Computed values

| Compound | Symmetry | Functional | Result |
|---|---|---|---|
| Rh₂Sn₃Y₂ | C2/m | r2SCAN | states at the Fermi level per eV per atom of its element (Y 4d) 0.82; states at the Fermi level per eV per atom of its element (Rh 4d) 0.45; states at the Fermi level per eV per atom of its element (Sn 5s) 0.032; states at the Fermi level per eV per atom of its element (Sn 5p) 0.33 |
| AgPdPtY | Pmmm | r2SCAN | states at the Fermi level per eV per atom of its element (Y 4d) 0.13; states at the Fermi level per eV per atom of its element (Pd 4d) 0.094; states at the Fermi level per eV per atom of its element (Pt 5d) 0.091; states at the Fermi level per eV per atom of its element (Ag 4d) 0.033 |